Calculations on *SiF3N(CH3)2 → *SiF2N(CH3)2 + *F on t-WSi2(112) (tetragonal phase, Si-terminated) with rev-vdW-DF2 (remark: this method missed its lab check; the saddle has no imaginary mode on a rigid slab) yield an activation barrier from the adsorbed reactant of 0.49 eV and an energy of the transition state relative to the gas-phase reactant of -0.35 eV.
With HISS, we obtain for the complex formed by a H interstitial and a H interstitial in 4H-SiC (spin state with total moment 1 μB for defect charge -1 and 0 μB for defect charge -2) (remark: one charge is never the lowest (negative U); the pair isn't bound at some charges; from an extrapolated curve; such barriers missed their lab check, and real ones can be far lower) a classical capture barrier from the configuration-coordinate curves (hole capture at charge -2) of 0.61 eV.
With LC-ωPBE-D3(BJ)/SMD//B3LYP-D4, we obtain for the aqueous reaction H2O2 + H16OSi10 (SMILES O[SiH]1[SiH]2[SiH2][SiH]3[SiH2][SiH]([SiH2]2)[SiH2][SiH]1[SiH2]3) → H2O + H16O2Si10 (SMILES O[SiH]1O[SiH]2[SiH2][SiH]3[SiH2][SiH]([SiH2]2)[SiH2][SiH]1[SiH2]3) (1 M undissociated species in pure water, implicit solvent only) (remark: checked against only a few measurements) a Gibbs energy of reaction at 25 °C of -487.4 kJ/mol.
With LDA, we obtain for lutetium-doped TiO2 anatase (2 Lu in place of titanium and 1 vacant oxygen site in 12 formula units) (lowest-energy configuration found, zero stress) (remark: the same calculation in r2SCAN+rVV10 missed its lab check; the rutile cell can't hold a distortion that may lower it; these methods wrongly put other TiO2 phases below rutile) an energy relative to the rutile phase of -40.7 meV per formula unit.